Calculated properties

rev-vdW-DF2 predicts that a 3-layer stack of BN in Ab Ca Ab stacking (bottom-up stacking notation, uppercase anions, clamped-ion calculation with symmetric dual-gate doping and 300 K carriers) (remark: not checked against measurements) has a carrier fraction in layer 1 (counted from the bottom) at 3×10¹³ cm⁻² hole doping of 0.31, a carrier fraction in layer 2 (counted from the bottom) at 3×10¹³ cm⁻² hole doping of 0.39, a carrier fraction in layer 3 (counted from the bottom) at 3×10¹³ cm⁻² hole doping of 0.31, a carrier fraction in layer 1 (counted from the bottom) at 1×10¹³ cm⁻² hole doping of 0.20, a carrier fraction in layer 2 (counted from the bottom) at 1×10¹³ cm⁻² hole doping of 0.61 and a carrier fraction in layer 3 (counted from the bottom) at 1×10¹³ cm⁻² hole doping of 0.20.
rev-vdW-DF2 with spin-orbit coupling predicts that a 3-layer stack of InSe in AbbA BccB AbbA stacking (sites lettered from the bottom, anions in capitals, doped by two symmetric gates, carriers at 300 K, atoms held fixed) (remark: not checked against measurements) has a carrier fraction in layer 1 (counted from the bottom) at 3×10¹³ cm⁻² hole doping of 0.29, a carrier fraction in layer 2 (counted from the bottom) at 3×10¹³ cm⁻² hole doping of 0.42, a carrier fraction in layer 3 (counted from the bottom) at 3×10¹³ cm⁻² hole doping of 0.29, a carrier fraction in layer 1 (counted from the bottom) at 1×10¹³ cm⁻² hole doping of 0.27, a carrier fraction in layer 2 (counted from the bottom) at 1×10¹³ cm⁻² hole doping of 0.45 and a carrier fraction in layer 3 (counted from the bottom) at 1×10¹³ cm⁻² hole doping of 0.27.
rev-vdW-DF2 with spin-orbit coupling gives the SWSe/SeWS bilayer of Janus WSSe in the AbA BcB configuration (bottom-up stacking notation, uppercase anions, clamped-ion calculation with symmetric dual-gate doping and 300 K carriers) (remark: not checked against measurements) a carrier fraction in layer 1 (counted from the bottom) at 3×10¹³ cm⁻² hole doping of 0.44, a carrier fraction in layer 2 (counted from the bottom) at 3×10¹³ cm⁻² hole doping of 0.56, a carrier fraction in layer 1 (counted from the bottom) at 1×10¹³ cm⁻² hole doping of 0.36, a carrier fraction in layer 2 (counted from the bottom) at 1×10¹³ cm⁻² hole doping of 0.64, a carrier fraction in layer 1 (counted from the bottom) at 0.3×10¹³ cm⁻² hole doping of 0.26 and a carrier fraction in layer 2 (counted from the bottom) at 0.3×10¹³ cm⁻² hole doping of 0.74.
rev-vdW-DF2 with spin-orbit coupling gives the AbA BcB stacking state of parallel-aligned bilayer H-MoTe2 (bottom-up stacking notation, uppercase anions, clamped-ion calculation with symmetric dual-gate doping and 300 K carriers) (remark: not checked against measurements) a carrier fraction in layer 1 (counted from the bottom) at 3×10¹³ cm⁻² hole doping of 0.39, a carrier fraction in layer 2 (counted from the bottom) at 3×10¹³ cm⁻² hole doping of 0.61, a carrier fraction in layer 1 (counted from the bottom) at 1×10¹³ cm⁻² hole doping of 0.27, a carrier fraction in layer 2 (counted from the bottom) at 1×10¹³ cm⁻² hole doping of 0.73, a carrier fraction in layer 1 (counted from the bottom) at 0.3×10¹³ cm⁻² hole doping of 0.17 and a carrier fraction in layer 2 (counted from the bottom) at 0.3×10¹³ cm⁻² hole doping of 0.83.
LDA gives an AbbA BccB-stacked parallel GaS bilayer (bottom-up stacking notation, uppercase anions, clamped-ion calculation with symmetric dual-gate doping and 300 K carriers) (remark: not checked against measurements) a carrier fraction in layer 1 (counted from the bottom) at 3×10¹³ cm⁻² hole doping of 0.49, a carrier fraction in layer 2 (counted from the bottom) at 3×10¹³ cm⁻² hole doping of 0.51, a carrier fraction in layer 1 (counted from the bottom) at 1×10¹³ cm⁻² hole doping of 0.49, a carrier fraction in layer 2 (counted from the bottom) at 1×10¹³ cm⁻² hole doping of 0.51, a carrier fraction in layer 1 (counted from the bottom) at 0.3×10¹³ cm⁻² hole doping of 0.49 and a carrier fraction in layer 2 (counted from the bottom) at 0.3×10¹³ cm⁻² hole doping of 0.51.
r²SCAN+rVV10 predicts that 3R-stacked bilayer MoSe2 (AbA BcB) (bottom-up stacking notation, uppercase anions, clamped-ion calculation with symmetric dual-gate doping and 300 K carriers) (remark: not checked against measurements) has a carrier fraction in layer 1 (counted from the bottom) at 3×10¹³ cm⁻² hole doping of 0.47, a carrier fraction in layer 2 (counted from the bottom) at 3×10¹³ cm⁻² hole doping of 0.53, a carrier fraction in layer 1 (counted from the bottom) at 1×10¹³ cm⁻² hole doping of 0.47, a carrier fraction in layer 2 (counted from the bottom) at 1×10¹³ cm⁻² hole doping of 0.53, a carrier fraction in layer 1 (counted from the bottom) at 0.3×10¹³ cm⁻² hole doping of 0.47 and a carrier fraction in layer 2 (counted from the bottom) at 0.3×10¹³ cm⁻² hole doping of 0.53.
rev-vdW-DF2 gives a 3-monolayer WS2 film with AbA–BcB–CaC stacking order (bottom-up stacking notation, uppercase anions, clamped-ion calculation with symmetric dual-gate doping and 300 K carriers) (remark: not checked against measurements) a carrier fraction in layer 1 (counted from the bottom) at 3×10¹³ cm⁻² hole doping of 0.19, a carrier fraction in layer 2 (counted from the bottom) at 3×10¹³ cm⁻² hole doping of 0.51, a carrier fraction in layer 3 (counted from the bottom) at 3×10¹³ cm⁻² hole doping of 0.30, a carrier fraction in layer 1 (counted from the bottom) at 1×10¹³ cm⁻² hole doping of 0.17, a carrier fraction in layer 2 (counted from the bottom) at 1×10¹³ cm⁻² hole doping of 0.55 and a carrier fraction in layer 3 (counted from the bottom) at 1×10¹³ cm⁻² hole doping of 0.28.
rev-vdW-DF2 predicts that a 0°-aligned heterobilayer with a WSe2 bottom layer, a MoSe2 top layer and the stacking sequence AbA BcB (site order bottom to top, uppercase = anion, coherently strained layers, symmetric double-gate doping, T_el = 300 K, fixed ions) (remark: not checked against measurements) has a carrier fraction in layer 1 (counted from the bottom) at 3×10¹³ cm⁻² hole doping of 0.55, a carrier fraction in layer 2 (counted from the bottom) at 3×10¹³ cm⁻² hole doping of 0.45, a carrier fraction in layer 1 (counted from the bottom) at 1×10¹³ cm⁻² hole doping of 0.54, a carrier fraction in layer 2 (counted from the bottom) at 1×10¹³ cm⁻² hole doping of 0.46, a carrier fraction in layer 1 (counted from the bottom) at 0.3×10¹³ cm⁻² hole doping of 0.54 and a carrier fraction in layer 2 (counted from the bottom) at 0.3×10¹³ cm⁻² hole doping of 0.46.
rev-vdW-DF2 with spin-orbit coupling gives a parallel bilayer of GaSe in AbbA BccB stacking (sites lettered from the bottom, anions in capitals, doped by two symmetric gates, carriers at 300 K, atoms held fixed) (remark: not checked against measurements) a carrier fraction in layer 1 (counted from the bottom) at 3×10¹³ cm⁻² hole doping of 0.49, a carrier fraction in layer 2 (counted from the bottom) at 3×10¹³ cm⁻² hole doping of 0.51, a carrier fraction in layer 1 (counted from the bottom) at 1×10¹³ cm⁻² hole doping of 0.49, a carrier fraction in layer 2 (counted from the bottom) at 1×10¹³ cm⁻² hole doping of 0.51, a carrier fraction in layer 1 (counted from the bottom) at 0.3×10¹³ cm⁻² hole doping of 0.49 and a carrier fraction in layer 2 (counted from the bottom) at 0.3×10¹³ cm⁻² hole doping of 0.51.
LDA gives 3R-stacked bilayer MoS2 (AbA BcB) (bottom-up stacking notation, uppercase anions, clamped-ion calculation with symmetric dual-gate doping and 300 K carriers) (remark: not checked against measurements) a carrier fraction in layer 1 (counted from the bottom) at 3×10¹³ cm⁻² hole doping of 0.47, a carrier fraction in layer 2 (counted from the bottom) at 3×10¹³ cm⁻² hole doping of 0.53, a carrier fraction in layer 1 (counted from the bottom) at 1×10¹³ cm⁻² hole doping of 0.47, a carrier fraction in layer 2 (counted from the bottom) at 1×10¹³ cm⁻² hole doping of 0.53, a carrier fraction in layer 1 (counted from the bottom) at 0.3×10¹³ cm⁻² hole doping of 0.46 and a carrier fraction in layer 2 (counted from the bottom) at 0.3×10¹³ cm⁻² hole doping of 0.54.
r²SCAN+rVV10 predicts that double-layer WSi2N4 with no interlayer rotation and AbBcBbA BcCaCcB stacking order (bottom-up stacking notation, uppercase anions, clamped-ion calculation with symmetric dual-gate doping and 300 K carriers) (remark: not checked against measurements) has a carrier fraction in layer 1 (counted from the bottom) at 3×10¹³ cm⁻² hole doping of 0.59, a carrier fraction in layer 2 (counted from the bottom) at 3×10¹³ cm⁻² hole doping of 0.41, a carrier fraction in layer 1 (counted from the bottom) at 1×10¹³ cm⁻² hole doping of 0.72, a carrier fraction in layer 2 (counted from the bottom) at 1×10¹³ cm⁻² hole doping of 0.28, a carrier fraction in layer 1 (counted from the bottom) at 0.3×10¹³ cm⁻² hole doping of 0.86 and a carrier fraction in layer 2 (counted from the bottom) at 0.3×10¹³ cm⁻² hole doping of 0.14.
r²SCAN+rVV10 gives 3R-stacked bilayer WSe2 (AbA BcB) (bottom-up stacking notation, uppercase anions, clamped-ion calculation with symmetric dual-gate doping and 300 K carriers) (remark: not checked against measurements) a carrier fraction in layer 1 (counted from the bottom) at 3×10¹³ cm⁻² hole doping of 0.46, a carrier fraction in layer 2 (counted from the bottom) at 3×10¹³ cm⁻² hole doping of 0.54, a carrier fraction in layer 1 (counted from the bottom) at 1×10¹³ cm⁻² hole doping of 0.46, a carrier fraction in layer 2 (counted from the bottom) at 1×10¹³ cm⁻² hole doping of 0.54, a carrier fraction in layer 1 (counted from the bottom) at 0.3×10¹³ cm⁻² hole doping of 0.46 and a carrier fraction in layer 2 (counted from the bottom) at 0.3×10¹³ cm⁻² hole doping of 0.54.